Calculated properties

| compound | symmetry | functional | result |
|---|---|---|---|
| Au5InMg4 | P4/mmm | r²SCAN | bulk/shear modulus ratio 5.43 |
| Cu4Sb3SnSr2 | P-4m2 | r²SCAN | bulk/shear modulus ratio 3.04 |
| NiRhTi2 | P4/mmm | r²SCAN | bulk/shear modulus ratio 3.60 |
| NNiSr | P42/mmc | r²SCAN | bulk/shear modulus ratio 2.08; longitudinal wave velocity 5.59 km s⁻¹; sound velocity v_T (shear mode) 3.03 km s⁻¹; average acoustic velocity 3.38 km s⁻¹; Debye temperature (Θ_D) 394 K; κ_L,min 0.99 W m⁻¹ K⁻¹ |